Computed values

Compound & Symmetry & System & Theory & Remark & net magnetic moment μ [μB/atom] \\
\hline
W2MnRu & Fm-3m & - & LDA & - & 0.26 \\
D019 WCo$_{3}$ & P6$_{3}$/mmc & -3% biaxial strain in the (0001) plane, other dimensions held & PBEsol+SOC & - & 0.15 \\
CuC$_{2}$N$_{2}$Se$_{2}$ & P$\bar{1}$ & - & LDA+U & - & 0.14 \\
Fe4CoSn & P4/mmm & - & r²SCAN & - & 2.10 \\
MnFe2Ni & I4/mmm & - & LDA & doubtful & 0.46 \\
Mn$_{3}$FeCo$_{2}$Ni$_{2}$ intermetallic & C222 & - & TASK & - & 2.27 \\
iron indium fluoride FeInF$_{6}$ & R$\bar{3}$ & - & PBEsol & not the ground state & 0.62 \\
MnRu & P4/mmm & - & WC & - & 0.00 \\
SrMgMnPt$_{2}$ intermetallic & I$\bar{4}$m2 & - & r²SCAN & not the ground state & 0.90 \\
MnCo$_{4}$Ga$_{3}$ intermetallic & R$\bar{3}$m & -3.6% biaxial strain in the (0001) plane, other dimensions held & HISS & - & 1.37 \\
MnRu$_{2}$Ga intermetallic & R$\bar{3}$m & - & PBEsol+SOC & - & 0.00 \\
InTiAl2Sb4 & I-4 & - & LDA & - & 0.12 \\
MnGaP$_{2}$O$_{8}$ & C2 & on the lattice of AlGaP2O8 & HSE06 & - & 0.33 \\
lead nickel tin oxide PbNi$_{2}$Sn$_{2}$O$_{7}$ & I4/mmm & on the lattice of BaNi2Sn2O7 & HSE06 & - & 0.33 \\
Ir5Co3 & P4/mmm & - & LDA & - & 0.36 \\
FePdCu$_{2}$ intermetallic & P4mm & -1% uniaxial strain along [100] & LDA & - & 0.73 \\